Simulation summary

Compound, Space group, System, Method, Remark, Formation energy [eV]
LaYBC₂, I4mm, "neutral vacant La site (Va_La), 25-atom cell, from the pure elements", DFT-r2SCAN, -, 3.06
Co₃Ag₂Cu₃, Cm, "neutral vacant Co site (Va_Co) (next to 5 Ag, 2 Co and 5 Cu), 24-atom cell, from the pure elements", MACE-MPA-0 (machine-learned potential), -, -0.04
Nb₄InSiC₂, P-6m2, "neutral Nb-on-In antisite defect (Nb_In), 32-atom cell, from the pure elements", DFT-HSE06, doubtful: it includes the strain energy of another functional's geometry, 0.76
Cd₄STe₃, P-4m2, "neutral vacant Cd site (Va_Cd) (next to 2 S and 2 Te), 32-atom cell, from the pure elements", DFT-r2SCAN, -, 3.24